| compound | case | functional | remark | result |
|---|---|---|---|---|
| amorphous SiO<sub>2</sub> with 4.1 OH per 100 Å² of surface | tricarbonyl(trimethylenemethane)ruthenium adsorbed on a full inhibitor layer of (tert-butyl)(dimethylamino)dimethylsilane (bound by SiMe2(tBu)(NMe2) + H* → SiC6H15* + C2H7N; 2.1 per nm²), in-plane cell area 1.45 nm² | transition-state theory on r²SCAN+rVV10 | not checked against measurements; one patch of a glass that a learned potential made; the slab has a lower form; with estimated vibrations | Arrhenius parameter E<sub>a</sub> of molecular desorption at 250 °C 0.54 eV; log₁₀ of the Arrhenius prefactor for desorption of the intact molecule, in s⁻¹, at 250 °C 17.6; decadic logarithm of the molecular desorption rate constant in s⁻¹ at 150 °C 11.1; decadic logarithm of the molecular desorption rate constant in s⁻¹ at 250 °C 12.3 |
| bare tungsten(110) | MoOF4 adsorbed on a full inhibitor layer of (dimethylamino)trimethylsilane (bound by SiMe3(NMe2) → SiC5H14N* + ½ H2; 2.0 per nm²), in-plane cell area 1.48 nm² | transition-state theory on r²SCAN+rVV10 | not checked against measurements; with estimated vibrations | Arrhenius parameter E<sub>a</sub> of molecular desorption at 400 °C 1.96 eV; log₁₀ of the Arrhenius prefactor for desorption of the intact molecule, in s⁻¹, at 400 °C 18.5; decadic logarithm of the molecular desorption rate constant in s⁻¹ at 250 °C -0.4; decadic logarithm of the molecular desorption rate constant in s⁻¹ at 400 °C 3.9; decadic logarithm of the molecular desorption rate constant in s⁻¹ at 550 °C 6.5 |
| amorphous Si<sub>3</sub>N<sub>4</sub> with 4.3 NH<sub>2</sub> and 4.3 NH per 100 Å² of surface | tricarbonyl(cycloheptatriene)molybdenum adsorbed on a full inhibitor layer of butanal (bound by butanal → C4H8O*; 0.9 per nm²), in-plane cell area 1.16 nm² | transition-state theory on r²SCAN+rVV10 | not checked against measurements; one patch of a glass that a learned potential made; the slab has a lower form; with estimated vibrations | Arrhenius parameter E<sub>a</sub> of molecular desorption at 250 °C 0.81 eV; log₁₀ of the Arrhenius prefactor for desorption of the intact molecule, in s⁻¹, at 250 °C 17.9; decadic logarithm of the molecular desorption rate constant in s⁻¹ at 150 °C 8.3; decadic logarithm of the molecular desorption rate constant in s⁻¹ at 250 °C 10.1; decadic logarithm of the molecular desorption rate constant in s⁻¹ at 350 °C 11.4 |